First-principles data

According to DFT-PBEsol, HfCrAs in No. 62 has a calculated density of 10.99 g/cc, a ΔE vs. competing phases of 72 meV atom⁻¹ and a N(EF) of 0.47 per eV per atom.
At the DFT-r2SCAN level, BaMoAgP3 in No. 123 shows a heat of formation of -0.5 eV/atom.
At the DFT-r2SCAN level, LiAl2SiB6O13(OH)3 in Cm shows a bulk elastic modulus of 220 GPa.
According to r2SCAN+U, SrLaFeMoO6 in P21 has a calculated density of 6.28 g/cc and a ΔE vs. competing phases of 17 meV atom⁻¹.
At the r2SCAN+D4 level, VWS8 in No. 1 shows a calculated density of 3.53 g/cc and a ΔE vs. competing phases of 55 meV atom⁻¹.
At the diffusion Monte Carlo on cohesion (with LDA's fixed nodes, against r2SCAN) level, Ba2BeN2 in No. 12 shows a DMC correction to the cohesive energy of -0.18 eV/atom.
At the DFT-r2SCAN level, CaFe2Si2 in No. 139 shows a calculated density of 4.37 g/cc, a ΔE vs. competing phases of 33 meV atom⁻¹, an E_coh per atom of 4.50 eV/atom and a N(EF) of 0.37 per eV per atom.
At the DFT-r2SCAN level, Hf3Mn2RuO in No. 216 shows a largest site-resolved magnetic moment of 3.25 Bohr magnetons, a magnetic polarization J of 0.00 T, an absolute spin polarisation at the Fermi level of 0.00 % and an energy by which FM order is favored over the best competing order of -179 meV per magnetic atom.